[transition-state theory on rev-vdW-DF2//r2SCAN+rVV10] amorphous Al2O3 with 7.2×10¹⁴ OH/cm², reaction O-[C3H9Si]* + GaCl3 → O-GaCl2* + [C3H9Si]Cl at a full inhibitor layer of (dimethylamino)trimethylsilane (bound by SiMe3(NMe2) + H* → SiC3H9* + C2H7N; 2.7 per nm²), less one molecule per cell,, 1.11 nm² surface unit cell, gas-phase pressure of 10 Pa (remark: not checked against measurements; one patch of a glass that a learned potential made; the slab has a lower form; with estimated vibrations): log10 of the rate constant from the adsorbed state in s⁻¹ at 250 °C = -5.7
[transition-state theory on optB88-vdW//r2SCAN+rVV10] a-SiO2 in the dried state (surface concentration of free OH: 1.4/nm²) with Si sites that are strained and exposed, reaction [C2H6N]* + MoO2Cl2 → Cl* + [C2H6N]MoO2Cl at a full inhibitor layer of (dimethylamino)trimethylsilane (bound by SiMe3(NMe2) → SiC3H9* + C2H6N*; 0.7 per nm²), 1.45 nm² surface unit cell, gas-phase pressure of 10 Pa (remark: not checked against measurements; one patch of a glass that a learned potential made; the slab has a lower form; with estimated vibrations): log10 of the rate constant from the adsorbed state in s⁻¹ at 400 °C = -3.6
[transition-state theory on rev-vdW-DF2//r2SCAN+rVV10] amorphous HfO2 with 6.7×10¹⁴ OH/cm², reaction Ru(tmm)(CO)3 → Ru(tmm)(CO)2* + CO (Ru(tmm)(CO)3 = tricarbonyl(trimethylenemethane)ruthenium) at a full inhibitor layer of butanethiol (bound by BuSH + OH* → C4H9S* + H2O; 3.3 per nm²), 1.19 nm² surface unit cell, gas-phase pressure of 10 Pa (remark: not checked against measurements; a structure isn't fully relaxed; from a constrained structure, not a true saddle; one patch of a glass that a learned potential made; with estimated vibrations): log10 of the rate constant from the adsorbed state in s⁻¹ at 250 °C = -24.0
[transition-state theory on ωB97M-V//r2SCAN+rVV10] Si(100) (2×1) reconstructed surface with every dimer atom capped by one H, reaction Si-H* + SiCl4 → Si-SiCl3* + HCl, 1.18 nm² surface unit cell, gas-phase pressure of 10 Pa (remark: r2SCAN+rVV10 missed its lab check on sticking probabilities; an upper limit; other bonds change too; with estimated vibrations): log10 of the rate constant from the adsorbed state in s⁻¹ at 250 °C = -8.6
[transition-state theory on rev-vdW-DF2//r2SCAN+rVV10] clean (110) facet of W, reaction Mo(NtBu)2(NMe2)2 → Mo(NtBu)2(NMe2)* + NMe2* (Mo(NtBu)2(NMe2)2 = bis(tert-butylimido)bis(dimethylamido)molybdenum) at a full inhibitor layer of ethanol (bound by EtOH → C2H5O* + ½ H2; 6.7 per nm²), 1.48 nm² surface unit cell, gas-phase pressure of 10 Pa (remark: not checked against measurements; a higher saddle may lie on the way; an unconfirmed saddle; the inhibitors move aside, over an unknown barrier; with estimated vibrations): log10 of the rate constant from the adsorbed state in s⁻¹ at 250 °C = -31.4
[transition-state theory on rev-vdW-DF2//r2SCAN+rVV10] amorphous Si3N4 film surface with NH2 and NH site densities of 4.3 and 4.3 nm⁻², respectively, reaction [C2H2N3]* + Hf(NMe2)4 → NMe2* + [C2H2N3]Hf(NMe2)3 (Hf(NMe2)4 = tetrakis(dimethylamido)hafnium) at a full inhibitor layer of 1,2,4-triazole (bound by triazole + NH2* → C2H2N3* + NH3; 3.4 per nm²), less one molecule per cell,, 1.16 nm² surface unit cell, gas-phase pressure of 10 Pa (remark: not checked against measurements; its edge-sharing tetrahedra may be unusually reactive; one patch of a glass that a learned potential made; the slab has a lower form; with estimated vibrations): log10 of the rate constant from the adsorbed state in s⁻¹ at 250 °C = -5.7
[transition-state theory on rev-vdW-DF2//r2SCAN+rVV10] amorphous TiO2 with 4.1 OH per nm², reaction Ru(tmm)(CO)3 → Ru(tmm)(CO)2* + CO (Ru(tmm)(CO)3 = tricarbonyl(trimethylenemethane)ruthenium), 1.46 nm² cell, gas at 10 Pa (remark: this method missed its lab check on sticking probabilities; a lower path may exist; one patch of a glass that a learned potential made; with estimated vibrations): log10 of the rate constant from the adsorbed state in s⁻¹ at 250 °C = -3.9
[transition-state theory on HSE06-D3(BJ)//r2SCAN+rVV10] native oxide of Co metal (wurtzite CoO(0001) model, 5.7 bridging OH groups per nm²), reaction O-H* + Ru(EtCp)2 → O-Ru(EtCp)* + EtCpH (Ru(EtCp)2 = bis(ethylcyclopentadienyl)ruthenium) at a full inhibitor layer of acetylacetone (enol) (bound by Hacac + OH* → C5H7O2* + H2O; 2.8 per nm²), less one molecule per cell,, 1.40 nm² surface unit cell, gas-phase pressure of 10 Pa (remark: not checked against measurements; an unconfirmed saddle; other bonds change too; with estimated vibrations): log10 of the rate constant from the adsorbed state in s⁻¹ at 250 °C = -18.3
[transition-state theory on optB88-vdW//r2SCAN+rVV10] clean (100) surface of TiN, reaction Zr(NMe2)4 → C8H23N4Zr* + H* (by C-H scission, on the surface's metal atoms; Zr(NMe2)4 = tetrakis(dimethylamido)zirconium) at a full inhibitor layer of acetic acid (bound by AcOH → C2H3O2* + ½ H2; 5.6 per nm²), 1.78 nm² surface unit cell, gas-phase pressure of 10 Pa (remark: not checked against measurements; from a constrained structure, not a true saddle; its electronic state is in doubt; with estimated vibrations): log10 of the rate constant from the adsorbed state in s⁻¹ at 250 °C = -20.1
[transition-state theory on optB88-vdW//r2SCAN+rVV10] clean (111) facet of Cu, reaction Hf(NMe2)4 → Hf(NMe2)3* + NMe2* (Hf(NMe2)4 = tetrakis(dimethylamido)hafnium) at a full inhibitor layer of benzotriazole (bound by benzotriazole → C6H4N3* + ½ H2; 4.7 per nm²), less one molecule per cell,, 1.48 nm² surface unit cell, gas-phase pressure of 10 Pa (remark: not checked against measurements; from a constrained structure, not a true saddle; the inhibitors move aside, over an unknown barrier; with estimated vibrations): log10 of the rate constant from the adsorbed state in s⁻¹ at 250 °C = -18.5
[transition-state theory on rev-vdW-DF2//r2SCAN+rVV10] Ru(0001) precovered with one monolayer of H in threefold fcc hollows, reaction HfCp(NMe2)3 → Hf(C5H5)(NMe2)2* + NMe2* (HfCp(NMe2)3 = (cyclopentadienyl)tris(dimethylamido)hafnium), 1.01 nm² surface unit cell, gas-phase pressure of 10 Pa (remark: this method missed its lab check on sticking probabilities; a lower path may exist; a lower, reacted state exists; another reaction may be faster; crowded by its periodic images; with estimated vibrations): log10 of the rate constant from the adsorbed state in s⁻¹ at 250 °C = -6.1
[transition-state theory on optB88-vdW//r2SCAN+rVV10] clean (110) facet of Mo, reaction Mo(cht)(CO)3 → Mo(cht)(CO)2* + CO* (Mo(cht)(CO)3 = tricarbonyl(cycloheptatriene)molybdenum) at a full inhibitor layer of butanethiol (bound by BuSH → C4H9S* + ½ H2; 5.9 per nm²), 1.54 nm² surface unit cell, gas-phase pressure of 10 Pa (remark: not checked against measurements; from a constrained structure, not a true saddle; the inhibitors move aside, over an unknown barrier; the top may be a constrained point on the way into the layer; with estimated vibrations): log10 of the rate constant from the adsorbed state in s⁻¹ at 250 °C = -50.6